First-principles data

- clean ruthenium (0001) surface, (cyclopentadienyl)tris(dimethylamido)hafnium adsorbed on a full inhibitor layer of butylphosphonic acid (bound by BuPO3H2 → PC4H10O3* + ½ H2; 5.7 per nm²), less one molecule per cell,, 10 Pa gas pressure, 1.57 nm² cell: transition-state theory on optB88-vdW//r²SCAN+rVV10 (remark: not checked against measurements; the reference layer relaxed to a lower form; with estimated vibrations) log10 of the equilibrium site occupancy (fraction of sites) by the intact molecule at 250 °C, neglecting reactions -7.8
- AlN(0001), with NH2 on three in four of the top Al atoms and NH3 on the rest, pyridine adsorbed, 1.00 nm² cell, gas at 10 Pa: transition-state theory on rev-vdW-DF2//r²SCAN+rVV10 (remark: not checked against measurements; the polar slab has an unscreened field) log10 of the equilibrium site occupancy (fraction of sites) by the intact molecule at 250 °C, neglecting reactions -8.2
- clean molybdenum (110) surface, bis(ethylcyclopentadienyl)ruthenium adsorbed on a full inhibitor layer of butanal (bound by butanal → C4H7O* + ½ H2; 5.9 per nm²), less one molecule per cell,, 10 Pa gas pressure, 1.54 nm² cell: transition-state theory on r²SCAN+rVV10 (remark: not checked against measurements; with estimated vibrations) log10 of the equilibrium site occupancy (fraction of sites) by the intact molecule at 250 °C, neglecting reactions -8.4
- amorphous Si3N4 with 4.3 NH2 and 4.3 NH per nm², MoO2Cl2 adsorbed on a full inhibitor layer of 2,2,6,6-tetramethyl-3,5-heptanedione (enol) (bound by Hthd + NH2* → C11H19O2* + NH3; 1.7 per nm²), less one molecule per cell,, 1.16 nm² cell, gas at 10 Pa: transition-state theory on r²SCAN+rVV10 (remark: not checked against measurements; one patch of a glass that a learned potential made; the reference layer relaxed to a lower form; the slab has a lower form; with estimated vibrations) log10 of the equilibrium site occupancy (fraction of sites) by the intact molecule at 400 °C, neglecting reactions -5.0
- bare Cu(111), trichloro(cyclopentadienyl)hafnium adsorbed on a full inhibitor layer of acetylacetone (enol) (bound by Hacac → C5H7O2* + ½ H2; 2.7 per nm²), less one molecule per cell,, 1.48 nm² cell, gas at 10 Pa: transition-state theory on optB88-vdW//r²SCAN+rVV10 (remark: not checked against measurements; the inhibitors move aside, over an unknown barrier; with estimated vibrations) log10 of the equilibrium site occupancy (fraction of sites) by the intact molecule at 250 °C, neglecting reactions -6.3
- bare TiN(100), bis(cyclopentadienyl)ruthenium adsorbed on a full inhibitor layer of aniline (bound by aniline → C6H6N* + ½ H2; 4.5 per nm²), 1.78 nm² cell, gas at 10 Pa: transition-state theory on r²SCAN+rVV10 (remark: not checked against measurements; its electronic state is in doubt; with estimated vibrations) log10 of the equilibrium site occupancy (fraction of sites) by the intact molecule at 250 °C, neglecting reactions -7.8
- amorphous SiO₂ with 4.1×10¹⁴ OH/cm², MoO2Cl2 adsorbed on a full inhibitor layer of 2,2,6,6-tetramethyl-3,5-heptanedione (enol) (bound by Hthd + OH* → C11H19O2* + H2O; 1.4 per nm²), 10 Pa gas pressure, 1.45 nm² cell: transition-state theory on r²SCAN+rVV10 (remark: not checked against measurements; one patch of a glass that a learned potential made; the reference layer relaxed to a lower form; the slab has a lower form; with estimated vibrations) log10 of the equilibrium site occupancy (fraction of sites) by the intact molecule at 400 °C, neglecting reactions -8.8
- NiAl(110) (clean surface), MoCl5 adsorbed on a full inhibitor layer of aniline (bound by aniline → C6H6N* + ½ H2; 4.3 per nm²), 10 Pa gas pressure, 0.92 nm² cell: transition-state theory on rev-vdW-DF2//r²SCAN+rVV10 (remark: not checked against measurements; the adsorbed precursor is ionized, so this holds only at about one per cell; with estimated vibrations) log10 of the equilibrium site occupancy (fraction of sites) by the intact molecule at 400 °C, neglecting reactions -8.2
- clean tungsten (110) surface, tetrakis(dimethylamido)molybdenum adsorbed on a full inhibitor layer of acetylacetone (enol) (bound by Hacac → C5H7O2* + ½ H2; 2.7 per nm²), less one molecule per cell,, 10 Pa gas pressure, 1.48 nm² cell: transition-state theory on r²SCAN+rVV10 (remark: not checked against measurements; it binds more strongly between the inhibitors; rates may be too high at low temperature; with estimated vibrations) log10 of the equilibrium site occupancy (fraction of sites) by the intact molecule at 250 °C, neglecting reactions -4.6
- amorphous TiO₂ with 4.1×10¹⁴ OH/cm², bis(ethylbenzene)molybdenum adsorbed, 10 Pa gas pressure, 1.46 nm² cell: transition-state theory on rev-vdW-DF2//r²SCAN+rVV10 (remark: not checked against measurements; an electron probably moves on adsorption; one patch of a glass that a learned potential made; the adsorbed molecule is an ion) log10 of the equilibrium site occupancy (fraction of sites) by the intact molecule at 250 °C, neglecting reactions -2.0
- hydroxylated m-ZrO₂(1̄11) with 4.5 bridging OH/nm², MoO2Cl2 adsorbed on a full inhibitor layer of (dimethylamino)trimethylsilane (bound by SiMe3(NMe2) + H* → SiC3H9* + C2H7N; 3.0 per nm²), 10 Pa gas pressure, 1.33 nm² cell: transition-state theory on HSE06-D3(BJ)//r²SCAN+rVV10 (remark: not checked against measurements; with estimated vibrations) log10 of the equilibrium site occupancy (fraction of sites) by the intact molecule at 400 °C, neglecting reactions -10.3
- amorphous HfO₂ with 6.7×10¹⁴ OH/cm², tetrakis(tert-butoxo)hafnium adsorbed on a full inhibitor layer of acetic acid (bound by AcOH + OH* → C2H3O2* + H2O; 6.7 per nm²), less one molecule per cell,, 10 Pa gas pressure, 1.19 nm² cell: transition-state theory on HSE06-D3(BJ)//r²SCAN+rVV10 (remark: not checked against measurements; crowded by its periodic images; one patch of a glass that a learned potential made; with estimated vibrations) log10 of the equilibrium site occupancy (fraction of sites) by the intact molecule at 250 °C, neglecting reactions -8.0
- amorphous Al₂O₃ with 7.2×10¹⁴ OH/cm², MoO2Br2 adsorbed on a full inhibitor layer of bis(dimethylamino)dimethylsilane (bound by SiMe2(NMe2)2 + H* → SiC4H12N* + C2H7N; 1.8 per nm²), less one molecule per cell,, 10 Pa gas pressure, 1.11 nm² cell: transition-state theory on rev-vdW-DF2//r²SCAN+rVV10 (remark: not checked against measurements; one patch of a glass that a learned potential made; the slab has a lower form; with estimated vibrations) log10 of the equilibrium site occupancy (fraction of sites) by the intact molecule at 400 °C, neglecting reactions -5.5
- Cu₂O(100) with 5.6 bridging OH per 100 Å² (model for the native oxide on copper), tricarbonyl(trimethylenemethane)ruthenium adsorbed on a full inhibitor layer of acetylacetone (enol) (bound by Hacac + OH* → C5H7O2* + H2O; 2.8 per nm²), less one molecule per cell,, 10 Pa gas pressure, 1.43 nm² cell: transition-state theory on HSE06-D3(BJ)//r²SCAN+rVV10 (remark: not checked against measurements; with estimated vibrations) log10 of the equilibrium site occupancy (fraction of sites) by the intact molecule at 250 °C, neglecting reactions -7.7
- amorphous WO3 with 4.1 OH per nm² (a model of tungsten's native oxide), HfI4 adsorbed, 1.46 nm² cell, gas at 10 Pa: transition-state theory on HSE06-D3(BJ)//r²SCAN+rVV10 (remark: not checked against measurements; one patch of a glass that a learned potential made) log10 of the equilibrium site occupancy (fraction of sites) by the intact molecule at 250 °C, neglecting reactions 0.0
- clean C54-TiSi₂(001), (ethylcyclopentadienyl)(pyrrolyl)ruthenium adsorbed, 10 Pa gas pressure, 1.57 nm² cell: transition-state theory on r²SCAN+rVV10 (remark: not checked against measurements; the adsorbed molecule has a nearly broken bond; the slab has a lower form) log10 of the equilibrium site occupancy (fraction of sites) by the intact molecule at 250 °C, neglecting reactions 0.0